DFT results

r²SCAN+U run on tetragonal Ag5 Co1 F8 (I-4) finished: site-resolved magnetic moment (Co) = 2.64 μB
r2SCAN meta-GGA run on tetragonal Ag4 In1 Y5 (P4/mmm) finished: imaginary part of the interband dielectric function at 3 eV = 9.3, imaginary part of the interband dielectric function at 5 eV = 4.9